DFT results

Calculations on a surface Ti atom (bonded to 5 N, and to O of the adsorbate; level with the adsorbate-free surface's top heavy atom; one of 2 alike) beside reacted HCOOH (split into CHO2 (on Ti) and H (on N)) on bare TiN(100) (coverage 0.86 per nm²) with r²SCAN+rVV10 (remark: other products may be lower) yield a shortest bond length Ti-N of 2.02 Å, a longest bond length Ti-N of 2.25 Å and a bond length Ti-O (to the adsorbate) of 2.14 Å.